We ran r²SCAN+rVV10 on a free-standing (100) film of 6 cation layers cut from anatase (I41/amd) TiO2 (bare) (remark: not checked against measurements) and found that its tensile (+) or compressive (−) surface stress along the cell's 3.77 Å axis is 2.20 N/m, its surface stress ⊥ 3.77 Å cell edge (+ tensile, − compressive) is 0.83 N/m and its magnitude of the surface shear stress along the 3.77 Å cell edge is 0.00 N/m.